Calculated properties

Within r²SCAN, Ru<sub>4</sub>Ta (I4/m) is found to have a density of states within about 0.2 eV of the Fermi energy of 0.928 states/eV per atom.

Within HSE06+D3(BJ), C3H5N5 (P21/c) (at 1 GPa) is found to have a lowest zone-center optical phonon frequency (negative if imaginary) of 33.97 cm⁻¹.

MoCo5Pt6 (Immm) was studied in SevenNet-l3i5 (machine-learned potential), where its lowest zone-center optical phonon frequency (negative if imaginary) equals 63.84 cm⁻¹.

LaYO3 (P-6m2) (+0.8% biaxial strain in the (0001) plane) was studied in r²SCAN, where its cell volume per atom equals 20.9 A^3/atom.

Within rev-vdW-DF2, BiSb<sub>2</sub>Te<sub>4</sub> (R-3m) (remark: doubtful) is found to have a density of states within about 0.2 eV of the Fermi energy of 0.539 states/eV per atom.

Within PBEsol, AlBN2 (P-4m2) (+3% biaxial strain in the (110) plane) (remark: without LO-TO splitting) is found to have a highest-frequency Γ mode without LO–TO splitting of 1036 cm⁻¹.

Within rev-vdW-DF2, C<sub>8</sub>Si<sub>5</sub>Sn<sub>3</sub> (P3m1) (fixed Ge<sub>3</sub>Si<sub>5</sub>C<sub>8</sub> cell) is found to have a density of states within about 0.4 eV of the Fermi energy of 0.203 states/eV per atom.

Within r²SCAN+rVV10, AsB<sub>2</sub>Ga<sub>2</sub>N<sub>3</sub> (P3m1) is found to have a reflectivity R(λ = 589 nm) of 74.43 %, a refractive index at 589 nm of 0.654, a k (589 nm) of 2.738, a refractive index at 193 nm of 1.438 and a k (193 nm) of 1.704.